First-principles data

With HSE06 on r2SCAN geometries, we obtain for an O atom (bonded to 2 In and 1 Ga; 2.70 Å from the defect) at an O vacancy holding two H (charge 0; as two H on metals; the missing O was bonded to 2 Ga and 1 Zn; nearest metals Ga at 1.9 Å, Zn at 2.1 Å, Ga at 2.2 Å, In at 3.4 Å and Ga at 3.7 Å) in InGaZnO4 (amorphous, low density, 5.24 g/cm³) (remark: such values missed their lab check; a learned potential made the glass) a ¹⁷O quadrupole coupling constant (C_Q) of 5.90 MHz.